Task: estimate the DFT (PBEsol) result for the (0001) surface of HoOF (space group R-3m) (12.5 Å film).
Answer: net magnetization 1.33 μB per atom

Q: What does PBEsol+DMFT give for MnFe₄ (space group P1̄)?
A: The maximum long-time d-shell magnetic moment in the paramagnetic phase is 1.684 μB and the maximum instantaneous local moment of a d shell is 2.549 μB.

Task: estimate the r2SCAN meta-GGA result for SrZrCu₁₀ (space group Pmmm).
Answer: density of states within about 0.4 eV of the Fermi energy 0.520 states/eV per atom

Task: estimate the HSE12s result for a (0001)-cut slab of Mg₃YCu₃ (~9 Å thick, indexed on the ordered crystal's axes, outermost Mg replaced by Li).
Answer: workfunction 3.26 eV